1. corundum-type In$_{2}$O$_{3}$: vdW-DF calculated widest DOS gap near the Fermi level E$_{F}$ 1.014 eV, calculated E$_{LUMO}$ − E$_{HOMO}$ 1.014 eV [experiment: optical gap = 3.7 eV (corundum (α))]
2. PdTe2 (space group Pa-3), (111) surface, 7.6 Å film: PET-OMAD-S (machine-learned potential) surface energy γ 0.52 J/m²